{"formula": "Ba2ScAgO4", "sg": "P4/mmm", "xc": "HSEsol", "calculated direct gap E_g,dir [eV]": 3.291}
{"formula": "Cs2TiI3Cl3", "sg": "Fmm2", "xc": "evGW0@r²SCAN", "calculated direct gap E_g,dir [eV]": 3.744}
{"formula": "Ba3ZrTi2O9", "sg": "Amm2", "case": "biaxially strained by +1% in the (001) plane, cell otherwise fixed", "xc": "GW (G0W0@r²SCAN)", "calculated direct gap E_g,dir [eV]": 3.775}
{"formula": "CsSrBiBr6", "sg": "P-31c", "xc": "HSE06", "calculated direct gap E_g,dir [eV]": 4.682, "direction-averaged hole mass m_h (harmonic mean) [m0]": 6.543}